First-principles data

At the r2SCAN level, a neutral Mg-on-Sn antisite in MgPbSnSe3 in P3m1 (54-atom cell) shows a mean outward relaxation of the nearest neighbours around the defect of -0.174 Å and a maximum host-atom displacement of 0.189 Å.
At the r2SCAN level, a neutral Zr-on-Co antisite (site 4 of 4) in Zr3NbCo8 in Cm (36-atom cell) (remark: doubtful: the result may have an error that comes from the set-up or the analysis) shows a mean outward relaxation of the nearest neighbours around the defect of 0.070 Å.